DFT results

| compound | symmetry | method | enthalpy of formation [eV per atom] |
|---|---|---|---|
| Al2 Se1 Te1 | R3m | LDA | -0.47 |
| Br3 I2 In4 Tl1 | Imm2 | GAM | -0.78 |
| Mo1 Nb3 Ru2 | P4/mmm | SCAN | -0.24 |
| SrYF5 | P-1 | PET-MAD-S 1.6 (machine-learned potential) | -4.22 |